Computed values

near-interfacial H_i defect in the a-SiO2/single-layer MoS2 heterostructure, 0.4 Å into the monolayer MoS2 from interface 2, bonded to 1 O at charge +1, bonded to 1 S at charge -1 by TASK (remark: one site in one model; a metastable level in HSE06; includes a wider rearrangement of the stack; the same calculation in HSE06 missed its lab check) => +1/0 transition energy above the valence-band top of single-layer MoS2 1.69 eV